First-principles data

Compound	Space group	Case	Theory	Remark	Result
ordered Hf0.4Zr0.6N	R-3m, rhombohedral	biaxially strained by -1.5% in the (0001) plane	PBE	-	strain along the (0001) plane normal 1.279 %
defect chalcopyrite HgIn2Se4	-	-	PBE	-	reciprocal of the direction-averaged inverse hole effective mass 0.195 m₀
Hf6BiSb	P-6m2, hexagonal	-	LDA	doubtful: it includes the strain energy of another functional's geometry	ΔH_f -0.15 eV per atom
Y3NbO7	Cmcm, orthorhombic	-	MACE-MPA-0+D3(BJ) (machine-learned potential)	-	volume 13.2 Å³ per atom